Simulation summary

formula  system  functional  remark  NQCC C_Q for ¹⁷O [MHz]
InGaZnO4 in a low-density amorphous state at 4.75 g/cm³  O atom (bonded to 1 In, 2 Ga and 1 Zn at 1.88 to 2.23 Å), non-defective cell, melt-quench realization 4  HSE06 on r²SCAN geometries  such values missed their lab check; a learned potential made the glass  4.10